Simulation summary

Q: What does RPBE+D3 give for a neutral magnesium monovacancy (VMg) (site 3 of 3) in ordered Mg0.75Zn0.25F2 (Pmmm) (36-atom supercell, referenced to the pure elements) (remark: doubtful: it includes the strain energy of another functional's geometry)?
A: The formation enthalpy is 12.05 eV.

Task: estimate the PBEsol result for a neutral oxygen monovacancy (VO) (site 2 of 3) in SnNa4O3 (P1) (32-atom supercell, referenced to the pure elements).
Answer: formation enthalpy 4.34 eV

Task: estimate the LDA result for a neutral hydrogen interstitial (H_{i}) in ordered Ga0.5Al0.5N (P3m1) (36-atom supercell, referenced to the pure elements) (remark: doubtful: it includes the strain energy of another functional's geometry).
Answer: formation enthalpy 2.84 eV

Task: estimate the AM05 result for a neutral silicon monovacancy (VSi) (site 3 of 8) in ordered Ge0.0625Si0.9375 (Amm2) (32-atom cell, Ge-rich growth conditions) (remark: doubtful: it includes the strain energy of another functional's geometry).
Answer: formation enthalpy 3.20 eV

Q: What does PBE give for neutral arsenic on the phosphorus site (AsP) in Al2GaP2As (Imm2) (30-atom supercell, referenced to the pure elements) (remark: doubtful: it includes the strain energy of another functional's geometry)?
A: The formation enthalpy is 0.37 eV.

Q: What does PBE give for neutral cobalt on the silicon site (CoSi) (next to 4 Ni) in Ni2CoSi6 (P-3m1) (36-atom supercell, referenced to the pure elements) (remark: doubtful)?
A: The formation enthalpy is 0.52 eV.

Q: What does MACE-MPA-0 (machine-learned potential) give for neutral zinc on the copper site (ZnCu) (site 3 of 3) in ZnCuO2 (P3m1) (48-atom supercell, referenced to the pure elements)?
A: The formation enthalpy is -1.83 eV.

Task: estimate the PBEsol result for a neutral aluminum monovacancy (VAl) (next to 3 As and 1 Sb) in Al3As2Sb (P3m1) (54-atom supercell, referenced to the pure elements) (remark: doubtful).
Answer: formation enthalpy 2.91 eV

Q: What does MACE-MPA-0+D3(BJ) (machine-learned potential) give for a neutral selenium monovacancy (VSe) (site 2 of 2) in ordered In0.25Ga0.75Te0.5Se0.5 (P3m1) (32-atom supercell, referenced to the pure elements) (remark: doubtful: the cell, or its vacuum, may be too small for this result)?
A: The formation enthalpy is 3.01 eV.

Q: What does MACE-MPA-0 (machine-learned potential) give for a neutral O interstitial in AlSc4N5 (R-3m) (40-atom cell, from the pure elements)?
A: The formation enthalpy is 0.94 eV.

Task: estimate the LDA result for a neutral sulfur monovacancy (VS) (site 5 of 7) in ordered WS1.75Se0.25 (P3m1) (48-atom supercell, referenced to the pure elements) (remark: doubtful: it includes the strain energy of another functional's geometry).
Answer: formation enthalpy 3.64 eV

Q: What does PBEsol give for neutral mercury on the selenium site (HgSe) in HgCd2SeTe2 (P3m1) (24-atom supercell, referenced to the pure elements)?
A: The formation enthalpy is 2.52 eV.

Q: What does PBE give for a neutral native molybdenum interstitial (Mo_{i}) in Mo2Ti2CN (I-4m2) (30-atom supercell, referenced to the pure elements)?
A: The formation enthalpy is 3.64 eV.

Task: estimate the LDA result for a neutral silicon monovacancy (VSi) (site 2 of 4) in ordered Sn0.2Si0.8C (P3m1) (30-atom supercell, referenced to the pure elements) (remark: doubtful: it includes the strain energy of another functional's geometry).
Answer: formation enthalpy 7.68 eV

Q: What does PBE give for a neutral O interstitial in HfNbN2 (P3m1) (36-atom cell, from the pure elements) (remark: doubtful: it includes the strain energy of another functional's geometry)?
A: The formation enthalpy is 0.38 eV.

Task: estimate the SevenNet-0 (machine-learned potential) result for a neutral nitrogen interstitial (N_{i}) in GaIn2Te3 (P-3m1) (24-atom supercell, referenced to the pure elements).
Answer: formation enthalpy 1.56 eV

Task: estimate the SCAN result for a neutral sulfur monovacancy (VS) (next to 3 W) in WTaS4 (P-6m2) (24-atom supercell, referenced to the pure elements) (remark: doubtful: it includes the strain energy of another functional's geometry).
Answer: formation enthalpy 3.65 eV

Q: What does r2SCAN give for a neutral oxygen monovacancy (v_{O}) (site 2 of 3) in V3NbO8 (Cmmm) (24-atom supercell, referenced to the pure elements) (remark: doubtful)?
A: The formation enthalpy is 4.35 eV.

Task: estimate the PBE result for a neutral carbon monovacancy (VC) (next to 3 Hf and 3 Ta) in HfNb2TaC3 (R3m) (28-atom supercell, referenced to the pure elements).
Answer: formation enthalpy 1.78 eV

Q: What does PBEsol give for neutral platinum on the nickel site (PtNi) (site 2 of 2) in Al3CuNiPt (I4/mmm) (24-atom supercell, referenced to the pure elements)?
A: The formation enthalpy is -0.60 eV.

Task: estimate the MACE-MPA-0 (machine-learned potential) result for neutral aluminum on the tantalum site (AlTa) in AlTa (P4/mmm) (32-atom cell, Ta-rich growth conditions).
Answer: formation enthalpy 0.44 eV

Q: What does PBEsol give for a neutral sulfur monovacancy (VS) (4-fold site) in Mo6BaS8 (R-3) (30-atom supercell, referenced to the pure elements)?
A: The formation enthalpy is 3.65 eV.

Q: What does LDA give for a neutral sulfur monovacancy (VS) (site 2 of 3) in ordered MoS1.5Se0.5 (P3m1) (24-atom supercell, referenced to the pure elements)?
A: The formation enthalpy is 3.68 eV.

Task: estimate the PBE result for a neutral germanium monovacancy (VGe) in ordered Si0.5Ge0.5 (P3m1) (36-atom cell, Si-rich growth conditions) (remark: doubtful: it includes the strain energy of another functional's geometry).
Answer: formation enthalpy 2.62 eV

Task: estimate the optB88-vdW result for a neutral W vacancy in WSe2 (P63/mmc) (under -4.5% of biaxial strain in the (0001) plane, 24-atom cell, Se-rich) (remark: doubtful: it includes the strain energy of another functional's geometry).
Answer: formation enthalpy 2.68 eV

Q: What does rev-vdW-DF2 give for neutral selenium on the sulfur site (SeS) (site 1 of 6) in MoTiS3Se (P3m1) (36-atom supercell, referenced to the pure elements)?
A: The formation enthalpy is 0.52 eV.

Task: estimate the r2SCAN result for a neutral silicon monovacancy (VSi) (next to 1 Mo, 5 Si and 4 W) in MoW2GeSi5 (Cm) (27-atom supercell, referenced to the pure elements).
Answer: formation enthalpy 2.87 eV

Q: What does WC give for a neutral tin monovacancy (VSn) (next to 3 S and 3 Se) in Sn3SSeTe (P3m1) (24-atom supercell, referenced to the pure elements)?
A: The formation enthalpy is 1.21 eV.

Task: estimate the PET-OMat-S (machine-learned potential) result for a neutral hydrogen interstitial (H_{i}) in GeSi3C3Sn (R3m) (32-atom supercell, referenced to the pure elements).
Answer: formation enthalpy 0.84 eV

Task: estimate the PBEsol result for a neutral Sc-on-Sn antisite in ScSn3 (P63/mmc) (24-atom cell, Sc-rich).
Answer: formation enthalpy -1.58 eV

Task: estimate the PET-OMat-S (machine-learned potential) result for a neutral Mo interstitial in WMoSe2Te2 (P3m1) (24-atom cell, from the pure elements) (remark: doubtful: it includes the strain energy of another functional's geometry).
Answer: formation enthalpy 4.70 eV

Task: estimate the PBEsol result for a neutral yttrium monovacancy (VY) in Ga2Y (P6/mmm) (24-atom cell, Y-rich growth conditions).
Answer: formation enthalpy 3.81 eV